Task: estimate the r2SCAN+rVV10 result for Al2SrS4 (I-4).
Answer: formation enthalpy -1.6 eV/atom

Task: estimate the r2SCAN+rVV10 result for Hf2IBr3 (Pmn21).
Answer: formation enthalpy -1.2 eV/atom

Q: What does r2SCAN+rVV10 give for Cu4Mn3P3 (Cmcm)?
A: The formation enthalpy is -0.4 eV/atom.

Q: What does r2SCAN+U give for Cr3K2SbO8 (P-1)?
A: The formation enthalpy is -2.2 eV/atom.

Task: estimate the r2SCAN+rVV10 result for TaCu2RbO5 (P4/mmm).
Answer: formation enthalpy -1.8 eV/atom

Q: What does r2SCAN+rVV10 give for LuHBr2 (P6_3/mmc)?
A: The formation enthalpy is -1.7 eV/atom.

Task: estimate the r²SCAN result for MgPdAl (Pnma).
Answer: formation enthalpy -0.6 eV/atom

Q: What does r²SCAN give for Rb3Mn2CAs2 (I4/mmm)?
A: The formation enthalpy is -0.4 eV/atom.

Task: estimate the r2SCAN+rVV10 result for Hg2SiTe4 (I-4).
Answer: formation enthalpy -0.1 eV/atom

Task: estimate the r2SCAN+U+rVV10 result for RhMoO6H6 (R3).
Answer: formation enthalpy -1.2 eV/atom

Task: estimate the r²SCAN result for MoZrSb4 (Cm).
Answer: formation enthalpy -0.3 eV/atom

Q: What does r2SCANh give for CoCu2O4 (P-1)?
A: The formation enthalpy is -0.9 eV/atom.